Q: What does r2SCAN give for rhombohedral intermetallic Ni$_2$CuAuZn$_4$ (R$\bar{3}$m)?
A: The elastic constant (C11) is 242 GPa, the elastic constant (C12) is 117 GPa, the elastic constant (C13) is 97.3 GPa, the elastic constant (C33) is 256 GPa, the elastic constant (C44) is 30.5 GPa and the elastic constant (C14) is -39.5 GPa.

Q: What does r²SCAN+rVV10 give for monoclinic C$_{12}$H$_{14}$CuN$_4$O$_5$ (C2)?
A: The elastic constant (C46) is -0.7 GPa.

Q: What does r2SCAN give for monoclinic Ca$_3$Ga$_4$Si$_2$ (calcium gallium silicide) (C2/m)?
A: The elastic constant (C44) is 50.3 GPa, the elastic constant (C55) is 53.7 GPa, the elastic constant (C66) is 45.3 GPa, the elastic constant (C15) is -13.9 GPa, the elastic constant (C25) is -16.2 GPa and the elastic constant (C35) is -23.3 GPa.

Task: estimate the r2SCAN result for tetragonal CaAuZn$_2$Ge (calcium gold zinc germanide) (I4mm).
Answer: elastic constant (C11) 134 GPa, elastic constant (C12) 27.0 GPa, elastic constant (C13) 64.1 GPa, elastic constant (C33) 140 GPa, elastic constant (C44) 28.6 GPa and elastic constant (C66) 23.2 GPa

Task: estimate the r2SCAN result for orthorhombic intermetallic LuNiAl$_4$ (Cmcm).
Answer: elastic constant (C11) 192 GPa, elastic constant (C12) 47.7 GPa, elastic constant (C13) 82.3 GPa, elastic constant (C22) 218 GPa, elastic constant (C23) 63.8 GPa and elastic constant (C33) 149 GPa

Task: estimate the r2SCAN result for monoclinic intermetallic TaPd$_2$Pt$_8$ (C2/m).
Answer: elastic constant (C44) 111 GPa, elastic constant (C55) 66.5 GPa, elastic constant (C66) 105 GPa, elastic constant (C15) -17.6 GPa, elastic constant (C25) 5.0 GPa and elastic constant (C35) 11.3 GPa

Task: estimate the r2SCAN result for orthorhombic Y$_5$As$_4$Se (Immm).
Answer: elastic constant (C44) 44.3 GPa, elastic constant (C55) 82.0 GPa and elastic constant (C66) 44.7 GPa

Task: estimate the r2SCAN result for monoclinic intermetallic MgAg$_2$Au$_2$ (C2/m).
Answer: elastic constant (C11) 156 GPa, elastic constant (C12) 100 GPa, elastic constant (C13) 81.6 GPa, elastic constant (C22) 137 GPa, elastic constant (C23) 95.4 GPa and elastic constant (C33) 146 GPa

Q: What does r2SCAN give for monoclinic CaB$_2$S$_4$ (P2$_1$/c)?
A: The elastic constant (C44) is 30.5 GPa, the elastic constant (C55) is 28.5 GPa, the elastic constant (C66) is 24.5 GPa, the elastic constant (C15) is -3.5 GPa, the elastic constant (C25) is -1.0 GPa and the elastic constant (C35) is -20.2 GPa.

Q: What does r2SCAN give for orthorhombic SrSc$_4$S$_6$ (strontium scandium sulfide) (Cmcm)?
A: The elastic constant (C44) is 37.8 GPa, the elastic constant (C55) is 48.7 GPa and the elastic constant (C66) is 69.1 GPa.

Q: What does r2SCAN give for orthorhombic intermetallic Mn$_6$Co$_5$Ru (Immm)?
A: The elastic constant (C11) is 352 GPa, the elastic constant (C12) is 150 GPa, the elastic constant (C13) is 99.3 GPa, the elastic constant (C22) is 300 GPa, the elastic constant (C23) is 151 GPa and the elastic constant (C33) is 354 GPa.

Q: What does r2SCAN give for rhombohedral intermetallic TaNi$_4$Ga$_3$ (R$\bar{3}$m)?
A: The elastic constant (C11) is 288 GPa, the elastic constant (C12) is 145 GPa, the elastic constant (C13) is 134 GPa, the elastic constant (C33) is 277 GPa, the elastic constant (C44) is 45.8 GPa and the elastic constant (C14) is -26.7 GPa.

Task: estimate the r2SCAN result for monoclinic intermetallic Ba$_3$Ag$_2$Au$_4$ (C2/m).
Answer: elastic constant (C11) 68.5 GPa, elastic constant (C12) 43.3 GPa, elastic constant (C13) 27.8 GPa, elastic constant (C22) 86.7 GPa, elastic constant (C23) 43.0 GPa and elastic constant (C33) 70.2 GPa

Task: estimate the r2SCAN result for Sc8GeAs3Se4 (R-3m).
Answer: elastic constant (C11) 162 GPa, elastic constant (C12) 44.6 GPa, elastic constant (C13) 54.8 GPa, elastic constant (C33) 145 GPa, elastic constant (C44) 69.6 GPa and elastic constant (C14) -16.2 GPa

Q: What does r2SCAN give for monazite SmPO$_4$?
A: The elastic constant (C44) is 62.6 GPa, the elastic constant (C55) is 57.5 GPa, the elastic constant (C66) is 58.2 GPa, the elastic constant (C15) is 1.4 GPa, the elastic constant (C25) is -19.5 GPa and the elastic constant (C35) is -15.2 GPa.

Task: estimate the r²SCAN+rVV10 result for orthorhombic ordered Ba$_{0.75}$Ca$_{0.25}$S (Cmmm).
Answer: elastic constant (C44) 20.9 GPa, elastic constant (C55) 45.0 GPa and elastic constant (C66) 21.2 GPa